Simulation summary

With r²SCAN, we obtain for Sc2RhIr [Fm-3m] a ΔE$_{f}$ of -1.1 eV per atom. Calculations on CaIrH$_{3}$ [Pm-3m, #221] with r²SCAN yield a ΔE$_{f}$ of -0.6 eV per atom. With r²SCAN, we obtain for Cs2RbSbO3 [P213] a ΔE$_{f}$ of -1.6 eV per atom. With r²SCAN, we obtain for Ni$_{3}$Ga$_{2}$Ge [P6/mmm, #191] a ΔE$_{f}$ of -0.3 eV per atom. With r2SCAN+D4, we obtain for YAuCl$_{6}$ [C2, #5] a ΔE$_{f}$ of -1.5 eV per atom. With r²SCAN, we obtain for CuScSeS [P3m1, #156] a ΔE$_{f}$ of -1.4 eV per atom. With r²SCAN, we obtain for ThSnC$_{3}$ [P-3m1, #164] a ΔE$_{f}$ of -0.1 eV per atom. With r2SCAN+rVV10, we obtain for CsHgScI$_{6}$ [I-4, #82] a ΔE$_{f}$ of -1.0 eV per atom. With r²SCAN, we obtain for Ta$_{2}$WFe [Fm-3m, #225] a ΔE$_{f}$ of 0.0 eV per atom. Calculations on Rb$_{2}$GeO$_{3}$ [Cmc2$_{1}$, #36] with r²SCAN yield a ΔE$_{f}$ of -1.9 eV per atom. Calculations on PbCdI4 [P2/m] with vdW-DF-cx yield a ΔE$_{f}$ of -0.6 eV per atom. With r²SCAN, we obtain for LaTcRu [Imma] a ΔE$_{f}$ of 0.0 eV per atom. Calculations on Sn2(BF4)F3 [P31m] with rev-vdW-DF2 yield a ΔE$_{f}$ of -2.6 eV per atom. With GGA-PBEsol, we obtain for Zr$_{2}$PbH [I4/mcm, #140] a ΔE$_{f}$ of -0.4 eV per atom. With r²SCAN, we obtain for Au$_{2}$SiP$_{2}$ [I-42d, #122] a ΔE$_{f}$ of -0.1 eV per atom. With r²SCAN, we obtain for SrAu$_{4}$As$_{2}$ [R-3m, #166] a ΔE$_{f}$ of -0.3 eV per atom. Calculations on CsNbB$_{2}$O$_{6}$ [Pmn2$_{1}$, #31] with r2SCAN+rVV10 yield a ΔE$_{f}$ of -2.7 eV per atom. With r²SCAN, we obtain for La$_{2}$Pd$_{6}$B [P4/mmm, #123] a ΔE$_{f}$ of -0.7 eV per atom. Calculations on MgPtAl2 [Fm-3m] with r²SCAN yield a ΔE$_{f}$ of -0.5 eV per atom. Calculations on Li$_{4}$TiB$_{4}$ [P-3m1, #164] with r²SCAN yield a ΔE$_{f}$ of -0.5 eV per atom. With r2SCAN+rVV10, we obtain for SiB$_{2}$O$_{5}$ [P1, #1] a ΔE$_{f}$ of -2.7 eV per atom. Calculations on LiLuPt2 [Fm-3m] with r²SCAN yield a ΔE$_{f}$ of -1.0 eV per atom. Calculations on BiInMoO6 [Pca21] with r²SCAN yield a ΔE$_{f}$ of -1.8 eV per atom. Calculations on Pb$_{2}$OF$_{2}$ [Cmme, #67] with r²SCAN yield a ΔE$_{f}$ of -2.0 eV per atom.